Calculated properties

crystal	space group	system	method	result
Zn6InGa8	R-3	neutral Ga vacancy (next to 6 Ga, 1 In and 3 Zn), 30-atom cell	TM	D(E) averaged from about 0.4 eV below to about 0.4 eV above E_F 0.345 states/eV per atom
LaScAl2	No. 225	neutral scandium-on-lanthanum antisite defect, 64-atom supercell	r2SCAN meta-GGA	D(E) averaged from about 0.4 eV below to about 0.4 eV above E_F 0.470 states/eV per atom
ordered Hf0.25Ti0.75N	No. 47	-	LAK	D(E) averaged from about 0.4 eV below to about 0.4 eV above E_F 0.385 states/eV per atom
Ti4O5	No. 87	selenium substituting for oxygen (5-fold site), site fraction 1/20	SG4	D(E) averaged from about 0.4 eV below to about 0.4 eV above E_F 0.479 states/eV per atom
Ag12Sn3Sb	No. 42	-	r2SCAN meta-GGA	D(E) averaged from about 0.4 eV below to about 0.4 eV above E_F 0.246 states/eV per atom; ΔH_mix relative to Ag3Sn (Pmmn) and Ag3Sb (Pmmn) -0.075 meV per atom
ZrCoCu2	No. 139	-	DFT (PBEsol)	D(E) averaged from about 0.4 eV below to about 0.4 eV above E_F 0.353 states/eV per atom
PtAgCuAl9	P4mm	Ga substituting for Al (site 9 of 9), 1 in 36	HSE06 hybrid DFT	D(E) averaged from about 0.4 eV below to about 0.4 eV above E_F 0.258 states/eV per atom
HfCo5	No. 216	neutral vacancy on the cobalt sublattice (16-fold site), 24-atom supercell	HSE06 hybrid DFT	D(E) averaged from about 0.4 eV below to about 0.4 eV above E_F 0.333 states/eV per atom